With r2SCAN+D3(BJ), we obtain for Mo2NbReS8 (Pmm2) a density of 5.623 g/cm^3, a mean NN distance of 2.400 Å, a unit-cell parameter a of 3.235 Å, a b of 11.94 Å, a lattice constant c of 5.560 Å and a mean nearest-neighbour (NN) distance of molybdenum for a coordination number of 6 of 2.411 Å.
With rVV10, we obtain for PtMo3Te5Se3 (Pm) a density of 7.514 g/cm^3, a mean NN distance of 2.667 Å, a unit-cell parameter a of 6.096 Å, a b of 3.509 Å, a lattice constant c of 14.04 Å and a conventional unit cell angle β of 92.11 deg.
With PBE, we obtain for Y3TiO6 (R3) a density of 5.036 g/cm^3, a mean NN distance of 2.135 Å, a unit-cell parameter a of 5.658 Å, a lattice constant c of 14.65 Å, a mean nearest-neighbour (NN) distance of yttrium for a coordination number of 6 of 2.291 Å and a mean nearest-neighbour (NN) distance of titanium for a coordination number of 6 of 2.100 Å.
Calculations on Sn2PbGeSi8 (Cm) with PBEsol yield a density of 4.324 g/cm^3, a mean NN distance of 2.427 Å, a unit-cell parameter a of 15.06 Å, a b of 4.043 Å, a lattice constant c of 9.727 Å and a conventional unit cell angle β of 105.9 deg.
With r2SCAN, we obtain for BiCa2InSr2 (Pmm2) a density of 4.278 g/cm^3, a mean NN distance of 3.298 Å, a mean nearest-neighbour (NN) distance of calcium for a coordination number of 12 of 3.796 Å and a mean nearest-neighbour (NN) distance of strontium for a coordination number of 12 of 3.823 Å.
With r2SCAN, we obtain for ordered Hf0.25Zr0.75Se2 (C222) a density of 5.588 g/cm^3, a mean NN distance of 2.653 Å, a unit-cell parameter a of 7.527 Å, a b of 11.37 Å, a lattice constant c of 7.527 Å and a mean nearest-neighbour (NN) distance of selenium for a coordination number of 3 of 2.664 Å.
Calculations on La3S2Se (Immm) with PBE yield a density of 5.871 g/cm^3, a mean NN distance of 2.941 Å, a unit-cell parameter a of 4.202 Å, a b of 5.960 Å, a lattice constant c of 12.64 Å and a mean nearest-neighbour (NN) distance of sulfur for a coordination number of 6 of 2.955 Å.
With PBE, we obtain for CdCr4S8Zn (F-43m) a density of 4.044 g/cm^3, a mean NN distance of 2.401 Å, a unit-cell parameter a of 10.18 Å, a mean nearest-neighbour (NN) distance of zinc for a coordination number of 4 of 2.394 Å and a mean nearest-neighbour (NN) distance of cadmium for a coordination number of 4 of 2.487 Å.